optB88-vdW//rev-vdW-DF2 predicts that H₂O on PF₃/Ru(0001) at a precoverage of 2.9 PF₃/nm² (1.02 nm² surface supercell) (remark: the same calculation in rev-vdW-DF2 missed its lab check on clean surfaces) has an adsorption energy E_ads (negative = bound) of -0.76 eV and an adsorption energy relative to that on the clean surface (positive = destabilized) of -0.15 eV.
r2SCAN+rVV10 gives monoclinic ZrO₂, space group P21/c, with La on 12.5% and Mo on 6.25% of cation sites (zero pressure, one Zr₂₆La₄Mo₂O₆₄ SQS) (remark: the monoclinic phase is strongly distorted) a monoclinic angle β of 96.5 degrees and a cell volume normalised by the number of cation sites of 36.64 Å^3.